1. La2Pt6GeB in I4mm: DFT-r2SCAN R at λ = 450 nm 51 %, R at λ = 550 nm 53 %, R at λ = 633 nm 60 %, R at λ = 650 nm 62 %
2. Mg4BiSbN in Cmcm: DFT-r2SCAN R at λ = 450 nm 35 %, R at λ = 550 nm 28 %, R at λ = 633 nm 21 %, R at λ = 650 nm 20 %
3. CaZn2GaAl in Imm2: DFT-r2SCAN R at λ = 450 nm 58 %, R at λ = 550 nm 54 %, R at λ = 633 nm 52 %, R at λ = 650 nm 51 %
4. HfZrB4 in Pmmm: DFT-r2SCAN R at λ = 450 nm 51 %, R at λ = 550 nm 52 %, R at λ = 633 nm 53 %, R at λ = 650 nm 54 %
5. Ba2SnBiSb in Pmmn: r²SCAN+rVV10 R at λ = 450 nm 45 %, R at λ = 550 nm 46 %, R at λ = 633 nm 45 %, R at λ = 650 nm 45 %
6. ZrRhGe2 in Pbam: DFT-r2SCAN R at λ = 450 nm 48 %, R at λ = 550 nm 48 %, R at λ = 633 nm 48 %, R at λ = 650 nm 48 %
7. IrPt3Sn4 in P2/m: DFT-r2SCAN R at λ = 450 nm 51 %, R at λ = 550 nm 53 %, R at λ = 633 nm 57 %, R at λ = 650 nm 57 %
8. ZrZnAl2 in P4/mmm: DFT-r2SCAN R at λ = 450 nm 52 %, R at λ = 550 nm 51 %, R at λ = 633 nm 48 %, R at λ = 650 nm 47 %
9. MgPtAuZn in F-43m: DFT-r2SCAN R at λ = 450 nm 63 %, R at λ = 550 nm 59 %, R at λ = 633 nm 75 %, R at λ = 650 nm 79 %
10. Sc4RuAl in C2/c: DFT-r2SCAN R at λ = 450 nm 44 %, R at λ = 550 nm 46 %, R at λ = 633 nm 51 %, R at λ = 650 nm 53 %
11. ScZrPtGa in Amm2: DFT-r2SCAN R at λ = 450 nm 46 %, R at λ = 550 nm 54 %, R at λ = 633 nm 55 %, R at λ = 650 nm 55 %
12. ZrPt6Cu5 in Cmmm: DFT-r2SCAN R at λ = 450 nm 56 %, R at λ = 550 nm 55 %, R at λ = 633 nm 57 %, R at λ = 650 nm 58 %